Calculated properties

[SevenNet-l3i5+D3(BJ) (machine-learned potential)] BaSbAsO6 (space group #149): shear modulus (Hill average) = 46.48 GPa, Young's modulus (Hill average) = 120.3 GPa, elastic constant C11 = 210.1 GPa, elastic constant C12 = 93.14 GPa, elastic constant C13 = 49.93 GPa, elastic constant C33 = 121.1 GPa
[PBEsol] HgIn2SeTe3 (space group #1): formation energy = -0.30 eV per atom
[r²SCAN] Ga4Al2P3As3 (space group #115): static dielectric constant = 11.5
[r²SCAN] Fr3CsBr4F4 (space group #38) (remark: doubtful): hole mass (harmonic mean over directions) = 3.269 m_e
[HSE03] BaSr2Au3O6 (space group #12): volume = 21.1 Å³ per atom
[HSE06] AlBNP (space group #25), -1% biaxial strain parallel to (010) (remark: without LO-TO splitting): highest zone-center phonon = 848 cm⁻¹
[LDA] Nb2CdCl6 (space group C2/m): theoretical band gap = 0.00 eV
[r²SCAN+D3(BJ)] chlorotrifluoromethane (space group #36), under an applied pressure of 6 GPa: volume = 12.0 Å³ per atom
[BEEF-vdW] Y3TaSe7 (space group #63): formation energy = -1.37 eV per atom
[r²SCAN] AuCuGa2O4 (space group P-6m2): lowest optical phonon at the zone centre (negative if imaginary) = 50.44 cm⁻¹
[r²SCAN] YSc2AlN4 (space group R-3m), +1.6% biaxial strain in the (10-10) plane: lowest optical phonon at the zone centre (negative if imaginary) = 117.7 cm⁻¹
[r²SCAN] tungsten triselenide (space group #221), +0.8% biaxial strain parallel to (001) (remark: doubtful): energy relative to the unstrained cell = 1.772 meV/atom
[HSEsol] HfNi5 (space group #65): density of states within about 0.2 eV of the Fermi level = 0.391 states/eV per atom
[r²SCAN+SOC] Mg4PtAgGe2 (space group #187): volume = 18.5 Å³ per atom
[EV93] Cd3HgS2Se2 (space group #156) (remark: doubtful): mean electronic relative permittivity = 6.816, long-wavelength refractive index (mean over directions) = 2.611
[r²SCAN-L] K3Mg2BiO6 (space group #12): volume = 13.7 Å³ per atom